| crystal | symmetry | case | theory | remark | VBM depth below vacuum [eV] |
|---|---|---|---|---|---|
| (20-1) PdGa20Sn4O40 surface | C2/m, no. 12 | - | r2SCAN | - | 8.09 |
| ZrW2N4 | Pbcn | (100) surface | r2SCAN | - | 2.52 |
| NdAlO3 | R-3c | (10-14) surface | r2SCAN | 4f levels left out | 6.65 |
| (01-12) delafossite CuCoO2 surface | - | NSP calculation | r2SCAN | - | 4.86 |
| (201) LuCoGeO5 surface | Pbam, no. 55 | NSP calculation | r2SCAN | - | 5.41 |
| (110) zinc blende ScP surface | - | - | r²SCAN+rVV10 | - | 4.91 |
| BaIn4O7 | C2/c | (31-1) surface | r2SCAN | - | 5.79 |
| (100) GeS2 surface | I-42d, no. 122 | - | r2SCAN | - | 6.05 |
| (11-20) CuPt-type InGaAs2 surface | - | - | r²SCAN+rVV10 | - | 5.10 |
| (11-20) Ba2CaB2N4 surface | R-3m, no. 166 | - | r2SCAN | - | 3.51 |
| (0001) NaHf2N3 surface | P-3m1, no. 164 | - | r2SCAN | - | 1.34 |
| (120) CaAgAsO4 surface | Pnma, no. 62 | - | r2SCAN | - | 5.57 |
| (110) PbB2O4 surface | Pccn, no. 56 | - | r2SCAN | - | 5.21 |
| (30-1) Na6HfSn2S9 surface | C2/m, no. 12 | - | r²SCAN+rVV10 | - | 5.57 |
| (100) NaBeN surface | Cmce, no. 64 | - | r2SCAN | - | 1.53 |
| (100) SrAg2SiS4 surface | I222, no. 23 | - | r²SCAN+rVV10 | - | 5.26 |
| (-112) Cs14Ag7Bi6AuCl42 surface | P-1, no. 2 | - | r2SCAN | - | 5.01 |
| NaRhS2 | R-3m | (10-14) surface | r2SCAN | - | 4.67 |
| Mg2PdTe2 | I-42d | (100) surface | r²SCAN+rVV10 | - | 4.64 |
| Tl2MgO4 | Fd-3m | (310) surface | r2SCAN | - | 6.17 |
| (010) Cs3RbPtTe surface | Pmc2_1, no. 26 | - | r²SCAN+rVV10 | - | 2.49 |
| (0001) Li2Sr2AgAsTe2 surface | P6_3/mmc, no. 194 | - | r²SCAN+rVV10 | - | 3.43 |
| (10-11) TlBO2 surface | R-3c, no. 167 | - | r²SCAN+rVV10 | - | 5.34 |
| AgPbZn2(AsO4)3 | C2/c | (110) surface | r2SCAN | - | 7.29 |
| (010) MgCdZn3O5 surface | P2_1/c, no. 14 | - | r2SCAN | - | 5.84 |
| (20-1) GaAl2Te3 surface | C2/m, no. 12 | - | r²SCAN+rVV10 | - | 5.18 |
| (110) Ga2BAs3 surface | Cmc2_1, no. 36 | - | r2SCAN | - | 5.37 |
| (110) NaBaSnTaO6 surface | F-43m, no. 216 | - | r2SCAN | - | 5.86 |
| GaGeSe | R-3m | (0001) surface | r²SCAN+rVV10 | - | 5.16 |
| (10-17) Ca3Cd2As2Se2 surface | R-3m, no. 166 | - | r²SCAN+rVV10 | - | 4.19 |
| (102) InBAs2 surface | I-42d, no. 122 | - | r²SCAN+rVV10 | - | 5.10 |
| (010) M′-NdTaO4 surface | - | - | r2SCAN | 4f levels left out | 7.38 |